| Formula | Space group | Theory | Result |
|---|---|---|---|
| rhombohedral CaLa2NiPt8 | R-3m | DFT (r2SCAN) | magnitude of the Ni spin magnetic moment with spin-orbit coupling 0.53 Bohr magnetons; total spin magnetization with SOC 0.90 μB per formula unit |
| orthorhombic GdCrS3 | Pnma | DFT (r2SCAN) | ΔE to next VB (same spin) 0.07 eV |